MnIrPt6 (I4/mmm, no. 139)
functional: r2SCAN+rVV10
D(E) averaged from about 0.4 eV below to about 0.4 eV above EF: 0.983 states/eV per atom
largest local spin magnetic moment μ_spin: 4.271 Bohr magnetons

BaV3O8 (C2/m, no. 12), +2% (001) biaxial strain, out-of-plane dimension fixed
functional: r2SCAN
D(E) averaged from about 0.4 eV below to about 0.4 eV above EF: 0.163 states/eV per atom
spin polarisation of the electronic states near the Fermi level: 98.23 %
largest local spin magnetic moment μ_spin: 0.911 Bohr magnetons
strain energy Es: 5.285 meV per atom
direction-averaged in-plane stress σip (positive for tension): 3.095 GPa

ordered Hf0.5Zr0.5C (P-6m2, no. 187)
functional: PBEsol
D(E) averaged from about 0.4 eV below to about 0.4 eV above EF: 0.175 states/eV per atom
energy relative to the ordered P63/mmc structure: 5.962 meV per atom

SrRhAs (P213)
functional: HSE06
D(E) averaged from about 0.4 eV below to about 0.4 eV above EF: 0.224 states/eV per atom